Simulation summary

La2NiSn3 [Pmm2] was studied in r2SCAN, where its electron occupation of the 5d subshell per lanthanum atom equals 2.1, its occupied La 5d band center relative to the Fermi level equals -2.13 eV, its electron occupation of the 4f subshell per lanthanum atom equals 0.2, its occupied La 4f band center relative to the Fermi level equals -1.50 eV, its electron occupation of the 3d subshell per nickel atom equals 9.0 and its occupied Ni 3d band center relative to the Fermi level equals -1.65 eV.
Ba8MgZn2 [C2/m] was studied in r2SCAN, where its electron occupation of the 5p subshell per barium atom equals 6.0, its occupied Ba 5p band center relative to the Fermi level equals -14.52 eV, its electron occupation of the 3d subshell per zinc atom equals 10 and its occupied Zn 3d band center relative to the Fermi level equals -7.01 eV.